r²SCAN run on LaRhS3 in Pnma, (001) surface, ending in S over La finished: change in distance of the outermost S atoms from the slab midplane on relaxation = 0.10 angstrom
r²SCAN run on BeP2O6 (beryllium metaphosphate) in C222_1, orthorhombic, (110) slab, terminated by O over O, P, O and BePO finished: change in distance of the outermost O atoms from the slab midplane on relaxation = 0.00 angstrom
r²SCAN run on AuSn intermetallic in P2_1/m, monoclinic, (110) slab, terminated by AuSn over AuSn finished: change in distance of the outermost Sn atoms from the slab midplane on relaxation = -0.06 angstrom, change in distance of the outermost Au atoms from the slab midplane on relaxation = -0.06 angstrom
r²SCAN run on TmZnSn2 intermetallic in P4/nmm, tetragonal, (112) slab, terminated by Sn over Tm2Zn2Sn2 finished: change in distance of the outermost Sn atoms from the slab midplane on relaxation = 0.12 angstrom
r²SCAN run on SrSn3 intermetallic in R-3m, rhombohedral, (10-11) slab, terminated by Sr over Sn finished: change in distance of the outermost Sr atoms from the slab midplane on relaxation = -0.13 angstrom
r²SCAN run on magnesium platinum germanide (MgPt7Ge2) in I4/mmm, tetragonal, (116) slab, terminated by 2 Pt over Ge finished: change in distance of the outermost Pt atoms from the slab midplane on relaxation = -0.16 angstrom
r²SCAN run on BaCa2MgO8Si2(01-11) slab in P-3, trigonal, terminated by a half-occupied layer of BaCa2 over O finished: change in distance of the outermost Ba atoms from the slab midplane on relaxation = -0.29 angstrom
r²SCAN run on potassium strontium uranium oxide (K4SrU3O12) in Im-3m, cubic, (100) slab, terminated by a half-occupied layer of K4O2 over O finished: change in distance of the outermost K atoms from the slab midplane on relaxation = -0.06 angstrom, change in distance of the outermost O atoms from the slab midplane on relaxation = -0.24 angstrom
r²SCAN run on Gd2Tl in P63/mmc, (11-20) surface, ending in Gd2Tl over Gd2Tl finished: change in distance of the outermost Tl atoms from the slab midplane on relaxation = -0.06 angstrom
r²SCAN+U run on BaMnP2O7 in P-1, (01-1) surface, ending in O over O and Ba finished: change in distance of the outermost O atoms from the slab midplane on relaxation = -0.38 angstrom
r²SCAN run on La6N3S2Se(11-2) slab in C2/m, monoclinic, terminated by 3 La over N3SeS2 finished: change in distance of the outermost La atoms from the slab midplane on relaxation = -0.12 angstrom
r²SCAN+rVV10 run on Ba2ZnS3 in Pnma, (101) surface, ending in half a plane of Zn over 2 S finished: change in distance of the outermost Zn atoms from the slab midplane on relaxation = -0.51 angstrom